We ran HSE03 on the (010) surface of SrCa2Te3 in Immm (12.8 Å film) and found that its theoretical minimum direct band gap is 2.381 eV.
When an O dopant on a N site (site 1 of 3) in hexagonal Nb<sub>6</sub>TaC<sub>2</sub>N<sub>5</sub> in P-6m2 (x_O = 20%) is calculated with HSE06, the density of electronic states g(E) within roughly 0.4 eV on either side of the Fermi level is 0.200 states/eV per atom.
When tetragonal barium calcium selenide (BaCa<sub>3</sub>Se<sub>4</sub>) in P4/mmm is calculated with HSEsol, the theoretical VBM–CBM gap is 2.76 eV.
When a neutral Ta vacancy defect (6-fold site) in monoclinic potassium tantalum oxide (KTaO<sub>3</sub>) in C2/c (vs. pure elements, 40 atoms/cell) is calculated with r2SCAN, the energy of formation is 13.24 eV.